DFT results

gaseous Ru(NH2)(hfac)(CO)2⁺, doublet, cation of: amidodicarbonyl(hexafluoroacetylacetonato)ruthenium by ωB97X-D3(BJ) -> smallest C-Ru-N angle 93 degrees, largest C-Ru-N angle 94 degrees, smallest C-Ru-O angle 90 degrees, largest C-Ru-O angle 172 degrees, smallest N-Ru-O angle 85 degrees, largest N-Ru-O angle 170 degrees